Computed values

Task: estimate the r2SCAN+rVV10 result for the band of the antisymmetric N-C stretch of CH3 bonded to N (mixed with the rock of CH3 bonded to N; 2 modes per cell) at the reacting site after the step O-SiMe3* + Sn(NMe2)4 → O-Sn(NMe2)3* + SiMe3(NMe2) (earlier: SiMe3(NMe2) binds at O-H and loses NMe2 as HNMe2) on α-cristobalite SiO₂(101) slab bearing 4.9 single silanols (≡Si-OH) per square nanometer of surface (cell area 1.6 nm²) (remark: not checked against measurements; the product may have lower forms).
Answer: IIR per cell (E ⊥ surface) 58 km/mol

Task: estimate the r2SCAN+rVV10 result for the band of the N-H stretch of NH bonded to two Si (one mode per cell) at the reacting site before the step N-H* + Hf(NMe2)4 → N-Hf(NMe2)3* + HNMe2 on amorphous Si₃N₄ with 4.3 NH₂/nm² and 4.3 NH/nm² (cell area 1.2 nm²) (remark: not checked against measurements; one small patch, and a learned potential made the glass).
Answer: IIR per cell (E ⊥ surface) 4.8 km/mol

Q: What does rev-vdW-DF2 give for the band of the Hf-Cl stretch of Cl bonded to Hf (mixed with the motion of the slab's own bonds; 2 modes per cell) at the reacting site after the step O-H* + HfCl4 → O-HfCl3* + HCl on OH-modified Si(111) with one Si–OH bond at every surface Si atom (cell area 1.2 nm²) (remark: not checked against measurements; an idealized termination; the product may have lower forms; less sure, as it couples to atoms that were held)?
A: The IIR per cell (E ⊥ surface) is 9.7 km/mol.

Task: estimate the DFT-PBEsol result for the band of the bend of OH bonded to Ga (4 modes per cell) at the reacting site before the step O-H* + SiMe3(NMe2) → O-SiMe3* + HNMe2 on GaAs(110) fully covered with Ga–OH and As–H groups (one adsorbate per top-layer Ga or As) (cell area 1.4 nm²) (remark: not checked against measurements).
Answer: IIR per cell (E ⊥ surface) 73 km/mol

Task: estimate the DFT-PBEsol result for the band of the wag of CH2 bonded to C and Ir (one mode per cell) at the reacting site after the step Pt(MeCp)Me3 → C9H15Pt* + H* (Pt(MeCp)Me3 dissociates at a C-H bond of the ring's methyl) on O/Ir(111) at θ = 1/4 ML, fcc hollow sites, (2×2) (cell area 1.0 nm²) (remark: not checked against measurements; the product may have lower forms).
Answer: IIR per cell (E ⊥ surface) 0.0 km/mol

Task: estimate the DFT-PBEsol result for the band of the rock of NH2 bonded to two Hf (2 modes per cell) at the reacting site before the step N-H* + MoO2Cl2 → N-MoO2Cl* + HCl on aminated monoclinic HfO₂(001) bearing 3.8 μ-NH₂ and 3.8 μ-OH per nm² (cell area 1.1 nm²) (remark: not checked against measurements; rough, from few k-points).
Answer: integrated IR absorption intensity per cell, summed over both in-plane polarisations 54 km/mol

Q: What does rev-vdW-DF2 give for the band of the symmetric Mo-C stretch of CH bonded to two C and three Mo (mixed with the Mo-C stretch of C bonded to three C and Mo; one mode per cell) at the reacting site after the step Pt(MeCp)Me3 → Pt(MeCp)Me2* + Me* on bare molybdenum (110) substrate (cell area 1.1 nm²) (remark: not checked against measurements; other bonds also changed, which the equation doesn't show; the product may have lower forms)?
A: The IIR per cell (E ⊥ surface) is 0.2 km/mol.

Q: What does DFT-PBEsol give for the band of the antisymmetric deformation of CH3 bonded to Al and Rh (the lower in wavenumber of 2 such; one mode per cell) at the reacting site before the step Cl* + AlMe2* → AlMe2Cl (earlier: AlMe2Cl monomer dissociates at its bond to Cl) on bare Rh(111) (1.0 nm² cell) (remark: not checked against measurements)?
A: The IIR per cell (E ⊥ surface) is 0.0 km/mol.

Q: What does r2SCAN+rVV10 give for the band of the skeletal bend at C bonded to Mo and O (mixed with the skeletal bend at Mo bonded to five C and four W; 4 modes per cell) at the reacting site after the step Mo(CO)6 → Mo(CO)5* + CO* on bare tungsten (110) substrate (cell area 1.1 nm²) (remark: not checked against measurements; the product may have lower forms)?
A: The IIR per cell (E ⊥ surface) is 19 km/mol.

Q: What does DFT-PBEsol give for the band of the bend of OH bonded to two La (mixed with the bend of OH bonded to three La; the 3rd highest in wavenumber of 3 such; one mode per cell) at the reacting site before the step O-H* + MoO2Cl2 → O-MoO2Cl* + HCl on hydroxylated (0001) face of La₂O₃ in the hexagonal phase with an areal density of 10.0 OH per nm² (cell area 1.2 nm²) (remark: not checked against measurements; one of several forms of this termination)?
A: The IIR per cell (E ⊥ surface) is 18 km/mol.

Task: estimate the r2SCAN+rVV10 result for the band of the skeletal bend at N bonded to two Al and two C (mixed with the symmetric Al-N stretch of N bonded to two Al and two C; one mode per cell) at the reacting site before the step SiMe3* → SiMe2* + Me* (earlier: SiMe3(NMe2) dissociates at its bond to NMe2) on bare Al(111) (1.1 nm² cell) (remark: not checked against measurements).
Answer: IIR per cell (E ⊥ surface) 4.1 km/mol

Task: estimate the r2SCAN+rVV10 result for the band of the umbrella of SiH3 bonded to Si (one mode per cell) at the reacting site after the step Si2H6(g) → Si2H5* + H* (at two bonded surface atoms (bare Ge and bare Ge)) on otherwise H-terminated Ge(110) (cell area 1.4 nm²) (remark: not checked against measurements; the product may have lower forms).
Answer: IIR per cell (E ⊥ surface) 29 km/mol

Q: What does DFT-PBEsol give for the band of the O-H stretch of weakly hydrogen-bonded OH bonded to In and Zn (one mode per cell) at the reacting site after the step O-H* + O-SiH2(NEt2)* → (O)2SiH2* + HNEt2 (earlier: SiH2(NEt2)2 binds at O-H and loses NEt2 as HNEt2) on OH-terminated amorphous InGaZnO₄ (6.9 OH nm⁻²) (cell area 1.2 nm²) (remark: not checked against measurements; one small patch, and a learned potential made the glass; the product may have lower forms)?
A: The IIR per cell (E ⊥ surface) is 6.6 km/mol.

Task: estimate the rev-vdW-DF2 result for the band of the S-H stretch of hydrogen-bonded SH2 bonded to Zn (one mode per cell) at the reacting site after the step S-H* + HfCl4 → S-HfCl3* + HCl on cubic (zinc-blende) ZnS(110) with H₂S adsorbed two-thirds molecularly and one-third dissociatively as SH and H, at one molecule per surface Zn site (cell area 1.2 nm²) (remark: not checked against measurements; the product may have lower forms).
Answer: IIR per cell (E ⊥ surface) 30 km/mol

Q: What does DFT-PBEsol give for the band of the symmetric Mo-O stretch of O bonded to two Al and Mo (mixed with the skeletal bend at Al bonded to six O; bend of OH bonded to two Al; one mode per cell) at the reacting site before the step O-H* + (O)2MoF4* → (O)3MoF3* + HF (earlier: MoF6 binds at O-H and loses F as HF, then the grafted group loses F as HF to another O-H) on surface-hydroxylated α-Al₂O₃(0001) with bridge-bonded OH at an areal density of 15.3 nm⁻² (cell area 1.4 nm²) (remark: not checked against measurements)?
A: The IIR per cell (E ⊥ surface) is 88 km/mol.

Task: estimate the DFT-PBEsol result for the band of the torsion of CH3 bonded to N (one mode per cell) at the reacting site after the step Hf(NMe2)4 → Hf(NMe2)3* + NMe2* on GaN(10-10) (bare) (cell area 1.0 nm²) (remark: not checked against measurements; the product may have lower forms; rough, from few k-points).
Answer: integrated IR absorption intensity per cell, summed over both in-plane polarisations 20 km/mol

Q: What does DFT-PBEsol give for the band of the antisymmetric C-H stretch of CH2 bonded to C and N (one mode per cell) at the reacting site after the step Si-H* + Hf(NEtMe)4 → Si-Hf(NEtMe)3* + HNEtMe on H-terminated Si₀.₅Ge₀.₅(100)-(2×1) (one H per dimer atom) (cell area 1.2 nm²) (remark: not checked against measurements; one random arrangement of the alloy; the product may have lower forms; rough, from few k-points)?
A: The integrated IR absorption intensity per cell, summed over both in-plane polarisations is 46 km/mol.